- barium lanthanum tantalum oxide Ba$_2$LaTaO$_6$ (No. 12), (010) surface plane, 9.2 Å film: DFT (PBEsol) electron affinity 2.4 eV
- Al2TeSe (R3m), sheet, 2 layers: LDA+SOC (remark: doubtful) electron affinity 4.3 eV
- Al$_2$NP(11$\bar{2}$0) (No. 156), 3.5 Å film: DFT (PBE) electron affinity 3.1 eV
- Bi2Te3 (R-3m), sheet, 3 layers: HSE06@PBE electron affinity 4.3 eV; vs experimental value: Bi2Te3 (R-3m): electron affinity = 5.2 eV